| crystal | space group | functional | remark | result |
|---|---|---|---|---|
| CoAl | P213 | EAM (force field) | - | ω_max(Γ) of the simulation cell 331.5 cm-1 |
| GaNaFr2F6 | Fm-3m, #225 | r2SCAN meta-GGA | without LO-TO splitting | ω_max(Γ) 484 cm-1 |